Task: estimate the RPA, on RPBE's structures result for the (010) surface of Ag2GeTe2Se (Imm2) (sites: 1) (remark: relaxed again to a volume 10% larger than its try's).
Answer: ΔE_ads of OOH at the RPA level 4.24 eV